Relaxed structures from a DFT study of a Si dangling bond (backed by three Si) near the interface of HfO2 on Si(001)

They can include metastable forms and reference structures, such as a clean host or a free molecule. Learned potentials proposed many of the starting structures, and made any amorphous part.

A reaction's end (H6Hf39O91Si104), relaxed in r2SCAN:
240
Lattice="10.8885 0 0 0 10.8885 0 -0.3885 -0.5417 31.6355" pbc="T T T"
O 1.292 9.368 0.128
O 1.148 4.166 0.237
Si 7.628 8.406 0.402
Si 0.154 10.531 0.388
Si 5.354 10.732 0.44
Si 2.387 3.123 0.539
Si 10.864 5.257 0.63
Si 5.781 5.021 0.729
Si 2.36 8.249 0.68
Si 7.359 3.211 0.775
Si 1.225 1.355 1.678
Si 9.317 9.52 1.685
Si 6.492 1.358 1.879
Si 9.273 4.07 1.87
Si 3.936 4.154 1.942
Si 6.665 6.83 1.903
Si 3.898 9.532 1.871
Si 1.127 6.781 1.985
Si 7.996 0.01 3.116
Si 10.694 2.65 3.119
Si 2.531 0.049 3.176
Si 5.253 8.161 3.229
Si 10.608 8.19 3.2
Si 5.174 2.694 3.297
Si 2.562 5.482 3.295
Si 8.028 5.492 3.28
Si 9.339 1.343 4.533
Si 1.159 4.045 4.529
Si 6.644 9.545 4.528
Si 1.138 9.555 4.521
Si 3.844 1.345 4.639
Si 6.606 4.092 4.572
Si 3.896 6.841 4.635
Si 9.357 6.832 4.643
Si 5.271 -0.012 5.921
Si 10.68 -0.002 5.92
Si 7.984 2.717 5.904
Si 10.732 5.431 5.926
Si 2.499 8.203 5.927
Si 7.965 8.193 5.942
Si 2.493 2.725 5.957
Si 5.253 5.446 5.956
Si 1.141 1.357 7.295
Si 6.624 1.357 7.289
Si 3.881 4.081 7.311
Si 9.348 4.079 7.267
Si 1.183 6.801 7.306
Si 6.617 6.822 7.294
Si 3.894 9.53 7.278
Si 9.333 9.531 7.309
Si 2.534 0.005 8.623
Si 10.691 2.729 8.65
Si 7.997 5.453 8.617
Si 5.238 8.161 8.646
Si 7.973 -0.001 8.674
Si 5.258 2.713 8.657
Si 2.539 5.446 8.686
Si 10.693 8.157 8.66
Si 3.872 1.347 10.011
Si 9.346 1.374 10.016
Si 1.164 4.068 10.035
Si 6.643 4.106 9.976
Si 3.92 6.8 10.04
Si 9.34 6.78 10.024
Si 1.198 9.525 9.988
Si 6.587 9.514 10.021
Si 10.745 0.015 11.338
Si 8.002 2.772 11.347
Si 5.213 -0.013 11.381
Si 2.529 2.701 11.397
Si 5.292 5.42 11.379
Si 10.708 5.433 11.406
Si 7.931 8.111 11.363
Si 2.548 8.174 11.367
Si 6.57 1.447 12.629
Si 9.344 9.514 12.588
Si 3.927 4.053 12.728
Si 1.231 6.789 12.728
Si 1.182 1.344 12.795
Si 9.354 4.079 12.795
Si 6.612 6.748 12.809
Si 3.871 9.505 12.791
Si 7.979 0.066 13.81
Si 10.679 8.165 13.959
Si 5.261 2.713 14.136
Si 2.64 5.434 14.1
Si 5.208 8.102 14.145
Si 2.532 -0.012 14.194
Si -0.136 2.745 14.172
Si 7.987 5.388 14.207
Si 6.678 9.609 15.15
Si 9.234 1.336 15.307
Si 9.464 6.778 15.414
Si 1.113 9.433 15.43
Si 1.309 4.106 15.52
Si 3.957 1.316 15.568
Si 6.59 4.036 15.609
Si 3.918 6.74 15.648
Si 8.106 8.353 16.431
Si 10.32 -0.277 16.557
Si 0.336 5.879 16.72
Si 1.978 7.635 16.665
Si 5.551 -0.005 16.75
Si 7.675 2.306 16.794
Si 2.91 2.974 16.896
Si 5.144 5.215 17.11
O 9.172 9.496 17.197
O 6.628 1.121 17.333
O 6.97 7.658 17.321
O 4.031 4.028 17.579
O 10.588 0.427 18.023
H 8.372 2.852 17.985
O 5.005 9.895 17.958
H 2.154 8.069 18.069
O -0.01 5.421 18.231
O 2.356 2.329 18.293
O 5.744 5.76 18.538
Hf 5.987 7.997 19.042
Hf 9.233 10.222 19.31
O 7.734 8.964 19.404
Hf 1 1.39 19.46
O 1.679 10.288 19.532
O 3.919 7.886 19.571
Hf 3.684 9.992 19.695
O 10.575 2.83 19.777
O 8.582 6.139 19.845
O 8.083 0.887 19.88
O 4.327 1.058 19.926
O 5.978 3.006 20.023
Hf 10.12 4.85 19.967
Hf 3.939 3.165 20.186
O 10.13 8.732 20.296
Hf 6.839 4.953 20.442
O 2.485 4.554 20.476
O 8.508 3.765 20.649
O 5.507 9.727 20.609
O 10.49 0.369 20.785
Hf 6.243 0.909 20.763
O 6.53 7.128 20.76
O 4.824 5.055 21.042
O 2.09 1.962 21.063
Hf 3.342 6.61 21.127
Hf 8.404 7.844 21.181
Hf 9.212 2.003 21.373
O 0.354 5.261 21.542
Hf 0.868 9.563 21.467
O 1.528 7.63 21.57
O 2.962 10.055 21.624
O 7.663 9.857 21.885
O 7.319 1.934 22.181
O 4.054 2.874 22.221
Hf 1.676 3.8 22.282
O 4.428 7.662 22.321
O 9.152 6.331 22.419
O 6.914 4.923 22.491
O 5.263 0.46 22.637
O -0.215 2.807 22.551
Hf 3.216 0.851 22.734
Hf 5.727 9.092 22.736
O 10.199 8.718 22.848
O 3.045 5.435 22.915
Hf 0.173 6.747 23.001
O 1.088 -0.261 23.246
Hf 5.023 4.522 23.203
O 7.437 7.942 23.264
O 9.21 0.762 23.436
O 2.059 2.241 23.671
Hf 8.641 9.727 23.74
Hf 7.858 5.985 24.023
Hf 0.225 1.459 24.069
Hf 6.815 1.465 24.096
O 0.883 5.027 24.057
O 1.653 7.721 24.331
O 5.96 3.212 24.395
O 6.697 10.335 24.413
O 3.325 -0.27 24.484
O 5.756 5.97 24.511
O 4.998 8.566 24.742
Hf 2.637 5.992 24.938
O 9.959 6.633 24.853
O 3.681 4.243 25.042
O 8.573 4.382 25.207
Hf 1.688 9.555 25.261
O 0.289 2.841 25.519
O 5.173 1.297 25.592
O 8.879 9.575 25.729
O 0.745 0.369 25.77
O 7.968 1.481 25.819
Hf 10.543 4.778 25.786
O 7.681 7.003 25.86
Hf 4.82 10.245 25.885
Hf 5.701 7.234 26.094
Hf 4.434 2.991 26.328
O 1.439 5.641 26.535
O 3.681 6.822 26.479
Hf 9.442 7.714 26.609
O 0.377 8.683 26.737
O 3.089 9.466 26.776
Hf 7.842 3.284 26.863
O 5.972 4.162 26.889
O 6.261 9.171 27.045
Hf 8.063 -0.161 27.335
Hf 0.558 1.801 27.317
O 2.599 2.648 27.28
O 9.823 3.335 27.352
O 9.926 5.927 27.537
O 4.56 0.285 27.935
O 9.882 0.473 27.863
Hf 2.346 6.626 28.117
O 6.137 6.719 28.11
O 7.251 1.719 28.159
O 8.954 8.876 28.243
O 1.488 0.188 28.533
O 3.73 5.269 28.63
O 7.843 4.352 28.717
Hf -0.019 9.694 28.698
O 4.783 2.92 28.773
Hf 3.168 9.907 28.789
Hf 5.881 4.876 28.88
O 0.681 2.915 29.027
O 1.679 8.435 28.999
Hf 2.61 3.578 29.118
Hf 10.131 4.513 29.09
O 6.973 -0.474 29.188
O 1.265 5.298 29.177
Hf 6.382 8.455 29.177
Hf 5.671 1.143 29.29
O 4.411 8.428 29.276
H 8.537 2.262 29.588
H 9.935 1.849 30.112
O 9.297 2.578 30.11
O 7.477 7.361 30.518
O 10.243 10.361 30.505
O 4.452 -0.014 30.648
O 2.809 2.463 30.771
O 5.351 4.876 30.796
H 6.975 2.294 30.921
O 9.852 5.298 30.901
H 2.629 7.016 31.172
O 6.092 9.05 31.61

A reaction's end (H6Hf39O91Si104), relaxed in r2SCAN:
240
Lattice="10.8885 0 0 0 10.8885 0 -0.3885 -0.5417 31.6355" pbc="T T T"
O 1.285 9.324 0.185
O 1.156 4.145 0.252
Si 7.59 8.38 0.385
Si 0.132 10.472 0.406
Si 5.307 10.7 0.428
Si 2.382 3.084 0.529
Si 7.298 3.16 0.701
Si 10.833 5.181 0.655
Si 2.355 8.201 0.712
Si 5.755 5.002 0.771
Si 1.203 1.319 1.668
Si 9.277 9.484 1.689
Si 6.47 1.325 1.873
Si 9.217 3.997 1.857
Si 6.643 6.815 1.91
Si 3.881 9.5 1.891
Si 3.91 4.117 1.953
Si 1.091 6.735 1.984
Si 7.962 -0.025 3.12
Si 10.669 2.614 3.114
Si 2.504 0.02 3.179
Si 5.239 8.137 3.246
Si 10.575 8.15 3.2
Si 5.154 2.655 3.297
Si 2.525 5.437 3.299
Si 8.008 5.454 3.267
Si 9.317 1.306 4.53
Si 1.13 4.002 4.537
Si 1.112 9.519 4.519
Si 6.626 9.514 4.547
Si 3.822 1.311 4.643
Si 6.586 4.059 4.567
Si 3.869 6.803 4.631
Si 9.332 6.788 4.644
Si 5.25 -0.042 5.931
Si 10.657 -0.037 5.921
Si 7.966 2.686 5.902
Si 10.71 5.394 5.932
Si 2.477 8.168 5.925
Si 7.948 8.154 5.949
Si 2.473 2.689 5.963
Si 5.232 5.411 5.954
Si 1.12 1.321 7.299
Si 6.606 1.329 7.293
Si 3.862 4.048 7.314
Si 9.326 4.044 7.272
Si 1.164 6.767 7.308
Si 6.595 6.785 7.297
Si 3.872 9.496 7.282
Si 9.316 9.496 7.314
Si 2.515 -0.028 8.628
Si 7.977 5.42 8.622
Si 5.219 8.129 8.649
Si 7.956 -0.032 8.676
Si 5.242 2.684 8.662
Si 10.673 2.695 8.654
Si 2.523 5.415 8.689
Si 10.677 8.125 8.665
Si 3.856 1.316 10.014
Si 9.33 1.342 10.021
Si 1.148 4.037 10.038
Si 6.626 4.074 9.985
Si 9.323 6.748 10.028
Si 3.904 6.768 10.045
Si 1.182 9.492 9.996
Si 6.57 9.483 10.024
Si 10.73 -0.015 11.346
Si 5.199 -0.042 11.385
Si 2.515 2.671 11.401
Si 7.988 2.742 11.354
Si 5.277 5.391 11.387
Si 10.694 5.403 11.41
Si 2.535 8.144 11.374
Si 7.917 8.082 11.367
Si 6.557 1.417 12.635
Si 9.33 9.484 12.595
Si 3.912 4.023 12.735
Si 1.218 6.759 12.734
Si 1.17 1.316 12.802
Si 9.342 4.05 12.801
Si 6.6 6.72 12.816
Si 3.86 9.476 12.796
Si 7.968 0.038 13.818
Si 10.668 8.137 13.966
Si 5.25 2.686 14.142
Si 2.626 5.406 14.108
Si 2.523 -0.038 14.2
Si -0.146 2.72 14.179
Si 7.977 5.362 14.215
Si 5.199 8.077 14.152
Si 6.67 9.581 15.161
Si 9.224 1.31 15.314
Si 9.457 6.751 15.424
Si 1.105 9.406 15.434
Si 1.298 4.079 15.531
Si 3.949 1.289 15.575
Si 6.58 4.01 15.615
Si 3.908 6.714 15.653
Si 8.104 8.331 16.44
Si 10.319 10.592 16.564
Si 0.328 5.853 16.735
Si 1.97 7.611 16.674
Si 5.543 -0.03 16.759
Si 7.667 2.281 16.801
Si 2.906 2.95 16.903
Si 5.135 5.191 17.116
O 9.171 9.475 17.207
O 6.621 1.095 17.344
O 6.971 7.633 17.334
O 4.023 4.006 17.582
O 10.593 0.409 18.029
H 8.365 2.829 17.99
O 5.001 9.87 17.972
H 2.151 8.048 18.076
O -0.016 5.402 18.249
O 2.353 2.306 18.301
O 5.731 5.738 18.546
Hf 5.976 7.977 19.043
Hf 9.235 10.207 19.313
O 7.724 8.956 19.411
Hf 1.001 1.379 19.471
O 1.679 10.276 19.548
O 3.912 7.866 19.59
Hf 3.682 9.977 19.711
O 10.582 2.822 19.797
O 8.091 0.877 19.885
O 4.338 1.04 19.937
O 8.58 6.126 19.855
O 5.981 2.993 20.031
Hf 10.122 4.84 19.991
Hf 3.952 3.144 20.223
O 10.121 8.722 20.315
O 2.498 4.539 20.501
Hf 6.836 4.93 20.451
O 5.497 9.703 20.627
O 8.511 3.754 20.67
O 10.495 0.357 20.784
Hf 6.253 0.866 20.77
O 6.521 7.102 20.754
O 2.099 1.954 21.083
O 4.83 5.035 21.078
Hf 3.354 6.598 21.152
Hf 8.386 7.827 21.171
Hf 9.219 1.984 21.389
Hf 0.871 9.565 21.483
O 0.367 5.264 21.561
O 1.54 7.63 21.586
O 2.962 10.051 21.642
O 7.638 9.877 21.885
O 7.307 1.92 22.184
O 4.076 2.85 22.263
Hf 1.676 3.796 22.297
O 4.433 7.653 22.347
O 9.164 6.34 22.42
O 6.921 4.911 22.508
O -0.213 2.82 22.562
O 5.25 0.436 22.653
Hf 3.198 0.844 22.765
Hf 5.713 9.097 22.772
O 10.223 8.727 22.871
O 3.057 5.415 22.952
Hf 0.189 6.758 23.01
Hf 5.035 4.51 23.243
O 7.439 7.947 23.247
O 1.1 -0.234 23.253
O 9.263 0.743 23.354
O 2.049 2.255 23.701
Hf 8.643 9.748 23.71
Hf 7.863 5.997 24.012
Hf 0.215 1.476 24.09
Hf 6.76 1.46 24.077
O 0.891 5.031 24.086
O 1.67 7.718 24.35
O 6.72 10.337 24.436
O 3.312 -0.273 24.51
O 6.015 3.242 24.466
O 5.761 5.988 24.511
O 4.997 8.588 24.773
O 9.97 6.65 24.852
Hf 2.642 5.983 24.97
O 3.712 4.248 25.118
O 8.596 4.412 25.203
Hf 1.668 9.564 25.274
O 5.137 1.299 25.567
O 0.227 2.858 25.556
O 8.062 1.523 25.682
O 8.896 9.599 25.705
O 0.734 0.396 25.793
Hf 10.552 4.816 25.789
O 7.69 7.023 25.845
Hf 4.765 10.258 25.951
Hf 5.719 7.247 26.096
Hf 4.459 2.975 26.404
O 3.708 6.834 26.491
O 1.439 5.699 26.586
Hf 9.439 7.764 26.581
O 0.374 8.695 26.738
Hf 7.852 3.222 26.763
O 3.034 9.46 26.799
O 6.039 4.174 26.934
O 6.254 9.159 27.058
Hf 8.034 -0.189 27.308
O 2.548 2.679 27.291
Hf 0.508 1.816 27.35
O 9.773 3.417 27.42
O 9.9 5.989 27.549
O 4.515 0.281 27.943
O 9.831 0.508 27.862
O 7.093 1.642 27.906
O 6.172 6.691 28.126
Hf 2.429 6.77 28.132
O 8.937 8.901 28.213
O 1.454 0.237 28.547
O 3.731 5.301 28.645
O 4.72 2.941 28.702
Hf -0.042 9.721 28.695
Hf 3.158 9.994 28.848
O 7.807 4.16 28.942
Hf 5.747 4.891 28.91
O 1.636 8.491 29.032
O 0.639 2.996 29.055
Hf 2.604 3.594 29.116
Hf 10.313 4.674 29.051
O 4.302 8.339 29.143
O 6.962 -0.488 29.184
O 1.321 5.41 29.214
Hf 6.305 8.463 29.185
Hf 5.775 1.192 29.346
H 7.758 3.443 29.61
H 9.557 1.658 30.403
O 7.44 7.351 30.493
O 10.215 10.231 30.512
O 4.393 -0.097 30.609
O 6.825 2.229 30.735
O 2.79 2.447 30.744
O 5.297 4.866 30.828
H 9.485 2.239 30.862
O 9.795 5.144 30.891
H 2.627 6.987 31.193
O 6.025 9 31.565

A reaction's end (H6Hf39O91Si104), relaxed in HSE06:
240
Lattice="10.8885 0 0 0 10.8885 0 -0.3885 -0.5417 31.6355" pbc="T T T"
O 6.489 9.608 0.021
O 1.304 9.377 0.159
O 1.146 4.165 0.279
Si 7.63 8.422 0.427
Si 0.163 10.534 0.4
Si 5.366 10.747 0.469
Si 2.385 3.126 0.568
Si 10.867 5.262 0.648
Si 2.367 8.26 0.715
Si 7.364 3.22 0.815
Si 5.79 5.027 0.752
Si 1.223 1.36 1.7
Si 9.324 9.529 1.703
Si 6.497 1.367 1.914
Si 9.278 4.082 1.895
Si 6.668 6.84 1.922
Si 3.904 9.547 1.896
Si 3.941 4.159 1.959
Si 1.128 6.787 2.005
Si 8.004 0.016 3.136
Si 10.695 2.656 3.137
Si 2.531 0.058 3.196
Si 5.255 8.168 3.247
Si 10.608 8.196 3.216
Si 5.174 2.703 3.317
Si 2.565 5.487 3.309
Si 8.028 5.502 3.297
Si 9.341 1.35 4.549
Si 1.162 4.051 4.54
Si 1.139 9.56 4.534
Si 6.648 9.55 4.541
Si 6.607 4.101 4.584
Si 3.896 6.848 4.648
Si 3.843 1.353 4.656
Si 9.357 6.84 4.659
Si 5.272 -0.007 5.929
Si 10.681 0.003 5.93
Si 7.983 2.723 5.912
Si 10.733 5.435 5.933
Si 2.497 8.207 5.935
Si 2.492 2.732 5.969
Si 5.253 5.451 5.965
Si 7.964 8.199 5.954
Si 1.14 1.362 7.302
Si 6.623 1.363 7.293
Si 3.881 4.087 7.317
Si 9.347 4.084 7.27
Si 1.182 6.805 7.311
Si 6.616 6.826 7.3
Si 3.893 9.534 7.282
Si 9.333 9.537 7.315
Si 2.532 0.007 8.623
Si 10.687 2.732 8.65
Si 7.995 5.456 8.616
Si 5.235 8.165 8.646
Si 7.97 0.003 8.675
Si 5.255 2.716 8.658
Si 2.537 5.45 8.687
Si 10.69 8.16 8.661
Si 3.87 1.348 10.007
Si 9.343 1.377 10.013
Si 1.161 4.071 10.031
Si 6.641 4.108 9.972
Si 3.917 6.803 10.037
Si 9.337 6.782 10.021
Si 1.195 9.527 9.985
Si 6.583 9.518 10.017
Si 10.74 0.016 11.33
Si 7.999 2.775 11.339
Si 5.208 -0.013 11.375
Si 2.523 2.7 11.386
Si 5.288 5.421 11.37
Si 10.704 5.434 11.399
Si 7.925 8.112 11.352
Si 2.543 8.176 11.36
Si 6.566 1.449 12.616
Si 9.337 9.514 12.574
Si 3.92 4.052 12.711
Si 1.227 6.79 12.716
Si 1.177 1.344 12.783
Si 9.35 4.079 12.785
Si 6.608 6.75 12.796
Si 3.865 9.506 12.781
Si 7.972 0.063 13.794
Si 10.671 8.164 13.941
Si 5.254 2.714 14.116
Si 2.633 5.431 14.08
Si 5.202 8.101 14.128
Si 2.525 -0.012 14.179
Si -0.141 2.744 14.156
Si 7.981 5.39 14.19
Si 6.669 9.609 15.135
Si 9.23 1.331 15.286
Si 9.457 6.782 15.395
Si 1.103 9.429 15.409
Si 3.951 1.319 15.544
Si 1.303 4.107 15.498
Si 6.58 4.039 15.583
Si 3.911 6.732 15.62
Si 8.1 8.358 16.415
Si 10.312 -0.282 16.544
Si 1.971 7.626 16.631
Si 5.539 -0.001 16.73
Si 0.326 5.876 16.697
Si 7.666 2.305 16.756
Si 2.904 2.975 16.872
Si 5.136 5.214 17.089
O 9.164 9.497 17.183
O 6.62 1.126 17.294
O 6.965 7.676 17.312
O 4.022 4.029 17.545
H 8.361 2.846 17.949
O 4.994 9.914 17.947
O 10.586 0.416 18.009
H 2.165 8.056 18.033
O -0.029 5.419 18.203
O 2.345 2.324 18.262
O 5.734 5.76 18.513
Hf 5.987 7.997 19.035
Hf 9.231 10.219 19.3
Hf 1.002 1.388 19.443
O 7.737 8.955 19.406
O 1.682 10.294 19.526
O 3.919 7.895 19.564
Hf 3.688 9.998 19.694
O 10.575 2.826 19.769
O 8.081 0.876 19.884
O 4.326 1.064 19.941
Hf 10.122 4.845 19.949
O 8.586 6.132 19.855
O 5.973 3.003 20.043
Hf 3.938 3.17 20.201
O 10.124 8.738 20.297
Hf 6.84 4.951 20.449
O 2.489 4.563 20.48
O 8.511 3.761 20.635
O 5.509 9.733 20.604
O 6.532 7.117 20.742
O 10.492 0.37 20.767
Hf 6.241 0.911 20.771
O 2.092 1.976 21.046
O 4.824 5.056 21.043
Hf 3.342 6.615 21.125
Hf 8.4 7.84 21.177
Hf 9.215 2.002 21.361
O 0.346 5.257 21.534
Hf 0.863 9.563 21.46
O 1.523 7.63 21.567
O 2.953 10.061 21.616
O 7.655 9.845 21.892
O 7.33 1.922 22.189
O 4.04 2.883 22.226
Hf 1.671 3.802 22.279
O 4.431 7.665 22.312
O 9.149 6.337 22.426
O -0.216 2.799 22.545
O 6.912 4.919 22.495
O 5.258 0.463 22.637
Hf 3.208 0.85 22.727
Hf 5.726 9.092 22.739
O 10.199 8.717 22.844
O 3.043 5.446 22.912
Hf 0.168 6.746 22.997
O 1.091 -0.26 23.242
Hf 5.018 4.53 23.203
O 7.433 7.936 23.261
O 9.22 0.749 23.441
O 2.052 2.239 23.658
Hf 8.636 9.721 23.738
Hf 7.859 5.983 24.029
Hf 0.223 1.458 24.065
Hf 6.802 1.462 24.102
O 0.883 5.031 24.054
O 1.644 7.721 24.331
O 5.929 3.201 24.395
O 6.695 10.333 24.406
O 3.329 -0.277 24.477
O 5.766 5.962 24.518
O 5.005 8.558 24.746
Hf 2.627 5.996 24.934
O 9.955 6.623 24.854
O 3.677 4.253 25.03
O 8.57 4.378 25.222
Hf 1.69 9.558 25.254
O 0.287 2.835 25.52
O 5.17 1.287 25.598
O 8.872 9.566 25.728
O 0.755 0.372 25.763
O 7.951 1.476 25.827
Hf 10.541 4.772 25.789
O 7.683 7.001 25.862
Hf 4.823 10.235 25.884
Hf 5.705 7.227 26.102
Hf 4.434 2.994 26.303
O 1.439 5.638 26.533
O 3.679 6.814 26.479
Hf 9.448 7.712 26.605
O 0.374 8.691 26.731
O 3.092 9.467 26.769
Hf 7.849 3.276 26.884
O 5.969 4.13 26.907
O 6.254 9.153 27.046
Hf 8.075 -0.167 27.341
Hf 0.569 1.797 27.316
O 2.615 2.646 27.285
O 9.834 3.337 27.356
O 9.935 5.925 27.537
O 4.572 0.269 27.945
O 9.896 0.465 27.859
Hf 2.349 6.605 28.115
O 6.131 6.704 28.12
O 7.275 1.708 28.182
O 8.968 8.875 28.238
O 1.496 0.178 28.531
O 3.735 5.25 28.635
O 7.844 4.348 28.718
Hf -0.01 9.69 28.697
O 4.792 2.905 28.819
Hf 3.173 9.896 28.775
Hf 5.875 4.857 28.898
O 0.689 2.908 29.023
O 1.688 8.421 28.983
Hf 2.618 3.562 29.131
Hf 10.142 4.509 29.095
O 6.982 -0.492 29.179
O 1.276 5.281 29.179
Hf 6.383 8.445 29.179
Hf 5.684 1.126 29.298
O 4.419 8.438 29.294
H 8.543 2.266 29.591
H 9.936 1.854 30.12
O 9.301 2.58 30.112
O 7.471 7.383 30.543
O 10.265 10.349 30.513
O 4.485 0.003 30.676
O 2.791 2.465 30.796
O 5.367 4.873 30.817
O 9.871 5.289 30.909
H 7 2.294 30.965
H 2.637 7.03 31.208

A reaction's end (H6Hf39O91Si104), relaxed in HSE06:
240
Lattice="10.8885 0 0 0 10.8885 0 -0.3885 -0.5417 31.6355" pbc="T T T"
O 1.334 9.349 0.207
O 1.174 4.16 0.31
Si 7.613 8.4 0.409
Si 0.156 10.468 0.411
Si 5.336 10.715 0.444
Si 2.391 3.09 0.56
Si 10.855 5.205 0.673
Si 2.389 8.22 0.735
Si 7.372 3.232 0.756
Si 5.775 5.023 0.769
Si 1.212 1.324 1.683
Si 9.308 9.49 1.707
Si 6.512 1.356 1.849
Si 9.264 4.04 1.921
Si 6.661 6.831 1.925
Si 3.911 9.52 1.913
Si 3.937 4.128 1.96
Si 1.115 6.757 2
Si 7.993 -0.002 3.116
Si 10.696 2.617 3.141
Si 2.523 0.034 3.19
Si 10.598 8.164 3.219
Si 5.193 2.675 3.292
Si 2.552 5.452 3.304
Si 8.019 5.484 3.298
Si 5.259 8.149 3.262
Si 9.333 1.318 4.546
Si 1.157 4.018 4.543
Si 1.133 9.533 4.53
Si 6.65 9.536 4.544
Si 3.853 1.328 4.638
Si 6.604 4.075 4.58
Si 3.887 6.817 4.642
Si 9.353 6.81 4.665
Si 5.268 -0.03 5.929
Si 10.673 -0.028 5.929
Si 7.979 2.697 5.909
Si 10.729 5.404 5.936
Si 2.491 8.178 5.931
Si 2.5 2.702 5.961
Si 5.244 5.423 5.961
Si 7.964 8.177 5.954
Si 1.139 1.335 7.293
Si 6.617 1.339 7.294
Si 3.876 4.06 7.319
Si 9.341 4.055 7.273
Si 1.177 6.778 7.311
Si 6.609 6.801 7.295
Si 3.887 9.508 7.279
Si 9.329 9.51 7.321
Si 2.525 -0.02 8.621
Si 10.685 2.703 8.648
Si 7.987 5.431 8.615
Si 5.228 8.139 8.645
Si 7.964 -0.022 8.676
Si 5.25 2.691 8.661
Si 2.531 5.423 8.688
Si 10.686 8.132 8.665
Si 3.862 1.322 10.007
Si 9.338 1.352 10.014
Si 1.154 4.044 10.032
Si 6.634 4.084 9.975
Si 3.91 6.778 10.038
Si 9.329 6.755 10.022
Si 1.189 9.502 9.987
Si 6.576 9.492 10.018
Si 10.732 -0.01 11.334
Si 7.993 2.75 11.341
Si 5.2 -0.038 11.376
Si 2.516 2.673 11.388
Si 5.279 5.396 11.374
Si 10.695 5.407 11.4
Si 2.537 8.15 11.363
Si 7.917 8.087 11.354
Si 6.558 1.424 12.618
Si 9.328 9.488 12.578
Si 3.911 4.027 12.715
Si 1.217 6.765 12.718
Si 1.169 1.319 12.787
Si 9.341 4.055 12.789
Si 6.6 6.725 12.8
Si 3.857 9.481 12.784
Si 7.962 0.038 13.799
Si 10.662 8.139 13.946
Si 5.245 2.689 14.119
Si 2.62 5.405 14.083
Si 5.193 8.076 14.132
Si 2.516 -0.038 14.183
Si -0.151 2.719 14.16
Si 7.972 5.365 14.196
Si 6.657 9.585 15.142
Si 9.219 1.307 15.291
Si 9.447 6.758 15.402
Si 1.093 9.405 15.415
Si 3.941 1.294 15.548
Si 1.29 4.083 15.504
Si 6.569 4.016 15.589
Si 3.899 6.708 15.622
Si 8.09 8.336 16.423
Si 1.96 7.601 16.638
Si 10.303 10.586 16.551
Si 5.527 -0.024 16.738
Si 0.313 5.851 16.708
Si 7.655 2.282 16.761
Si 2.891 2.95 16.875
Si 5.12 5.191 17.092
O 9.154 9.476 17.191
O 6.61 1.102 17.299
O 6.956 7.652 17.32
O 4.007 4.006 17.542
O 10.576 0.397 18.016
H 8.351 2.822 17.954
H 2.16 8.033 18.038
O 4.98 9.893 17.958
O -0.045 5.396 18.214
O 2.327 2.297 18.26
O 5.711 5.74 18.518
Hf 5.965 7.976 19.037
Hf 9.217 10.205 19.306
O 7.714 8.946 19.412
Hf 0.99 1.375 19.453
O 1.669 10.279 19.538
O 3.899 7.877 19.579
Hf 3.674 9.985 19.71
O 10.566 2.813 19.786
O 8.072 0.865 19.894
O 8.571 6.116 19.863
O 4.323 1.046 19.953
Hf 10.108 4.829 19.966
O 5.964 2.991 20.057
Hf 3.936 3.151 20.235
O 10.102 8.726 20.31
O 2.481 4.546 20.499
Hf 6.825 4.927 20.464
O 5.485 9.708 20.62
O 8.501 3.748 20.66
O 6.511 7.092 20.737
O 10.483 0.356 20.768
Hf 6.237 0.871 20.79
O 2.082 1.962 21.062
O 4.811 5.038 21.07
Hf 3.335 6.602 21.146
Hf 8.371 7.821 21.171
Hf 9.206 1.98 21.383
O 0.337 5.255 21.547
Hf 0.849 9.56 21.475
O 1.514 7.625 21.581
O 2.936 10.054 21.632
O 7.614 9.864 21.891
O 7.309 1.905 22.204
O 4.033 2.864 22.258
Hf 1.653 3.793 22.291
O 4.418 7.656 22.334
O 9.137 6.335 22.43
O 6.896 4.909 22.512
O -0.229 2.804 22.559
O 5.231 0.441 22.654
Hf 3.182 0.841 22.752
Hf 5.697 9.095 22.77
O 3.03 5.427 22.942
O 10.193 8.717 22.855
Hf 0.158 6.749 23.004
Hf 5.004 4.519 23.238
O 7.415 7.939 23.245
O 1.084 -0.255 23.259
O 9.252 0.729 23.372
O 2.028 2.241 23.682
Hf 8.62 9.736 23.711
Hf 7.84 5.987 24.027
Hf 0.202 1.462 24.089
Hf 6.762 1.469 24.112
O 0.864 5.026 24.074
O 5.936 3.22 24.435
O 1.632 7.714 24.35
O 6.696 10.34 24.43
O 3.304 -0.276 24.504
O 5.743 5.976 24.521
O 4.986 8.576 24.773
O 9.939 6.628 24.851
Hf 2.606 5.98 24.96
O 3.67 4.248 25.1
O 8.55 4.403 25.243
Hf 1.66 9.562 25.268
O 5.135 1.295 25.605
O 0.23 2.839 25.552
O 8.026 1.52 25.731
O 8.875 9.584 25.703
O 0.728 0.385 25.793
Hf 10.517 4.785 25.784
O 7.662 7.028 25.844
Hf 4.768 10.249 25.932
Hf 5.69 7.232 26.107
Hf 4.423 2.984 26.388
O 3.67 6.818 26.491
O 1.409 5.667 26.568
Hf 9.421 7.745 26.576
O 0.351 8.692 26.737
O 3.04 9.466 26.794
Hf 7.824 3.243 26.874
O 5.983 4.167 26.916
O 6.238 9.157 27.058
Hf 8.028 -0.184 27.301
O 2.534 2.67 27.316
Hf 0.504 1.804 27.357
O 9.791 3.388 27.397
O 9.884 5.965 27.541
O 9.829 0.482 27.868
O 7.073 1.622 27.942
O 4.511 0.27 27.959
Hf 2.372 6.676 28.125
O 6.152 6.69 28.129
O 8.918 8.884 28.209
O 1.444 0.203 28.553
O 4.726 2.918 28.739
O 3.704 5.269 28.668
Hf -0.051 9.698 28.683
Hf 3.143 9.934 28.825
O 7.778 4.137 28.879
Hf 5.826 4.856 28.906
Hf 10.2 4.619 29.049
O 1.648 8.446 29.005
O 0.596 2.965 29.074
Hf 2.567 3.584 29.139
O 6.954 -0.486 29.189
O 1.255 5.355 29.2
O 4.363 8.394 29.221
Hf 6.346 8.453 29.181
Hf 5.706 1.147 29.313
H 7.476 3.007 30.102
O 7.461 7.366 30.525
O 10.226 10.187 30.519
O 4.419 -0.06 30.647
H 9.639 1.54 30.659
O 7.024 2.335 30.706
O 2.776 2.449 30.773
O 5.333 4.853 30.829
O 9.789 5.121 30.918
H 9.688 2.133 31.107
H 2.656 6.996 31.222
O 6.064 9.028 31.615
